{"formula": "cubic OsSe2", "sg": "Pa-3", "xc": "GGA-PBEsol", "remark": "doubtful", "density of states within about 0.4 eV of the Fermi energy [states/eV per atom]": 0.082}
{"formula": "PdAu", "sg": "P4/nmm", "case": "Cu substituting for Pd, 1 in 16", "xc": "GGA-PBE", "remark": "doubtful", "density of states within about 0.4 eV of the Fermi energy [states/eV per atom]": 0.715}